Computed values

Compound	Space group	Method	Remark	Result
Li2P2Se6	C2/m	HSE	-	theoretical direct gap E_g^dir 2.14 eV; theoretical electronic band gap E_g with SOC included 1.95 eV
CsBe2UF8	R32	r2SCAN+U	-	theoretical direct gap E_g^dir 2.69 eV; theoretical electronic band gap E_g with SOC included 2.28 eV
SeF	P1	r2SCAN+rVV10	-	theoretical direct gap E_g^dir 2.00 eV
C13H17BrCl2N2OPtS	P-1	HSE	-	theoretical direct gap E_g^dir 4.82 eV; theoretical electronic band gap E_g with SOC included 4.70 eV; theoretical spin-orbit-corrected direct band-gap energy 4.77 eV
K3YSi2O7	P63/mmc	HSE	-	theoretical direct gap E_g^dir 5.18 eV; theoretical electronic band gap E_g with SOC included 5.18 eV
RbLiN2H4S2O6	P-1	HSE	-	theoretical direct gap E_g^dir 7.26 eV; theoretical electronic band gap E_g with SOC included 7.21 eV
C11H16N2O2SiW	P-1	HSE	-	theoretical direct gap E_g^dir 3.10 eV; theoretical electronic band gap E_g with SOC included 3.06 eV; theoretical spin-orbit-corrected direct band-gap energy 3.08 eV
Ca3SnH2	Cmcm	GW (G0W0 from r2SCAN)	-	theoretical direct gap E_g^dir 0.87 eV; quasiparticle renormalization factor Z at the VBM 0.74; quasi-particle pole strength at the conduction band bottom 0.74; theoretical electronic band gap E_g with SOC included 0.83 eV; theoretical spin-orbit-corrected direct band-gap energy 0.83 eV
MoSAt	F-43m	HSE	-	theoretical direct gap E_g^dir 1.66 eV; theoretical electronic band gap E_g with SOC included 0.77 eV; theoretical spin-orbit-corrected direct band-gap energy 1.59 eV
CaLaNS	R3m	HSE	-	theoretical direct gap E_g^dir 2.96 eV; theoretical electronic band gap E_g with SOC included 2.84 eV
KHgAsO4	I-4	HSE	-	theoretical direct gap E_g^dir 3.70 eV; theoretical electronic band gap E_g with SOC included 3.40 eV; theoretical spin-orbit-corrected direct band-gap energy 3.66 eV
Pm4N2S3	C2/m	HSE	4f levels left out	theoretical direct gap E_g^dir 2.13 eV
Mn2Si2O7	Cmcm	HSE	-	theoretical direct gap E_g^dir 3.21 eV
BaCu2SiSeS3	P1	HSE	-	theoretical direct gap E_g^dir 2.77 eV; theoretical electronic band gap E_g with SOC included 2.77 eV
KLiUTe3	Cmcm	HSE	-	theoretical direct gap E_g^dir 1.81 eV
NaNi2IO6	R3	HSE	-	theoretical direct gap E_g^dir 3.56 eV; theoretical electronic band gap E_g with SOC included 3.44 eV
Mg4Sb2O	I4/mmm	HSE	-	theoretical direct gap E_g^dir 1.40 eV; theoretical electronic band gap E_g with SOC included 0.68 eV; theoretical spin-orbit-corrected direct band-gap energy 1.20 eV
CeZrGe2O8	I-4m2	HSE	-	theoretical direct gap E_g^dir 3.79 eV; theoretical electronic band gap E_g with SOC included 3.62 eV; theoretical spin-orbit-corrected direct band-gap energy 3.66 eV
hexagonal-diamond Ge	-	GW (G0W0 from HSE06)	-	theoretical direct gap E_g^dir 0.59 eV; quasiparticle renormalization factor Z at the VBM 0.78; quasi-particle pole strength at the conduction band bottom 0.78
PaS2I	Pmmn	HSE	-	theoretical direct gap E_g^dir 1.72 eV; theoretical electronic band gap E_g with SOC included 1.29 eV; theoretical spin-orbit-corrected direct band-gap energy 1.36 eV
BaAu2Br8	I422	HSE	-	theoretical direct gap E_g^dir 1.77 eV; theoretical electronic band gap E_g with SOC included 1.60 eV; theoretical spin-orbit-corrected direct band-gap energy 1.77 eV
Cs2NpTa3O12	R-3m	HSE	-	theoretical direct gap E_g^dir 2.45 eV; theoretical electronic band gap E_g with SOC included 2.16 eV; theoretical spin-orbit-corrected direct band-gap energy 2.22 eV
KTeS3	P-1	HSE	-	theoretical direct gap E_g^dir 2.19 eV; theoretical electronic band gap E_g with SOC included 2.09 eV; theoretical spin-orbit-corrected direct band-gap energy 2.16 eV
NaZnCrCl6	P-31c	r2SCAN+U	-	theoretical direct gap E_g^dir 2.89 eV